crystal  space group  system  method  remark  result
reaction Hf(N(CH3)2)(NH2)(Cp)* → Hf(NH2)(Cp)* + N(CH3)2* on Hf/N-terminated HfN(100)  -  -  RPBE//rev-vdW-DF2  this method puts whole depositions too far uphill  reaction energy with each species adsorbed separately 0.12 eV
amorphous multicomponent oxide with In, Ga and Zn cations in a mole ratio of 5:1:6  -  O atom (of a hydroxyl; neighbours Zn at 2.04 Å (which has 4 O), Ga at 2.15 Å (5 O), In at 2.31 Å (5 O); H at 0.967 Å; 0.97 Å from the defect) at interstitial H (charge -1; as a hydroxyl; nearest metals Zn at 2.5 Å, Zn at 2.6 Å, Ga at 2.7 Å, In at 2.7 Å and In at 2.8 Å)  HSE06 on r2SCAN geometries  such values missed their lab check; a learned potential made the glass; it may ionize in a larger cell; metals trap two of the electrons, and in HSE06 such forms are almost never as stable as charge +1; includes a lasting rearrangement of the glass  electric quadrupole coupling constant C_Q of the O-17 nucleus -6.59 MHz; quadrupolar asymmetry parameter ηQ 0.43
gaseous GeCl2(OMe2)  -  name: dichloro(dimethyl ether)germanium  binary-encounter-Bethe (BEB) theory on Hartree-Fock orbitals with an ωB97M-V threshold  this method missed its lab check  peak value of the total electron ionisation cross-section Q_ion 16.5 Å²
wurtzite GaN  -  substitutional Sc impurity at the Ga site next to a substitutional Fe impurity at the Ga site, charge +1, spin 2, about C1 symmetry, nucleus: Ga with 4 N at 1.93 to 1.99 Å, 3.19 Å from the atom with the most spin  r2SCAN on HSE06 geometries  the isotropic part lacks core polarization; in a test radical the isotropic part was over 25% off the all-electron value  A_iso(⁶⁹Ga) 16.7 MHz; anisotropic part (A∥ − a_iso)/2 of the ⁶⁹Ga hyperfine interaction 1.63 MHz
amorphous In-Ga oxide (In:Ga = 3:1)  -  O atom (bonded to 2 In and 2 Ga; 2.44 Å from the defect) at an O vacancy holding two H (charge 0; as two H on metals; the missing O was bonded to 3 In and 1 Ga; nearest metals In at 2.1 Å, Ga at 2.2 Å, In at 2.3 Å, In at 2.4 Å and In at 3.3 Å)  HSE06 on r2SCAN geometries  such values missed their lab check; a learned potential made the glass  electric quadrupole coupling constant C_Q of the O-17 nucleus 3.41 MHz
the reaction HCOO* → HCO* + O* on Ir(100)  -  -  harmonic transition-state theory on optB88-vdW//rev-vdW-DF2  the same calculation in rev-vdW-DF2 missed its lab check on barriers  log10 k_fwd (s⁻¹) at 200 °C 4.8; log10 k_fwd (s⁻¹) at 300 °C 6.1; log10 k_fwd (s⁻¹) at 400 °C 7.0; log10(k_rev/s⁻¹) at 300 °C, per site at unit coverages 7.5
Ru substituting for Co at the coincidence interface of Si-terminated CoSi2(111) with Ru(0001)  -  one solute atom per 0.86 nm², matched at 7:13 surface cells, rotated by 5.2°, Ru strained by 2% and 2%  DFT (PBEsol)  not checked against measurements; an idealized interface, with no sites tried inside the Ru  impurity segregation energy at the most favourable site with respect to a substitutional lattice site in bulk CoSi₂ (negative = exothermic) -1.36 eV
Ru  P6₃/mmc, No. 194  C-N pair (interstitial C and interstitial N), supercell of 96 sites, d(C–N) = 4.29 Å, no host neighbors in common, CN(C–Ru) = 6, CN(N–Ru) = 6  r2SCAN meta-GGA  not checked against measurements; may not be converged with the k-mesh  Eb (positive if bound) 0.019 eV